Compound  Case  Method  Remark  Indium-115 quadrupolar coupling C_Q [MHz]
amorphous InGaZnO4  In atom (bonded to 4 O and 1 H; to 4 O without the defect; 2.16 Å from the defect) at an O vacancy holding one H (charge -1; as H on metal; the missing O was bonded to 2 In and 1 Ga; nearest metals In at 1.9 Å, In at 2.5 Å, Ga at 3.1 Å, Ga at 3.7 Å and Ga at 3.8 Å)  HSE06 on r2SCAN geometries  such values missed their lab check, which had only other elements; a learned potential made the glass; it may ionize in a larger cell; metals trap two of the electrons, and in HSE06 such forms are almost never as stable as charge +1  327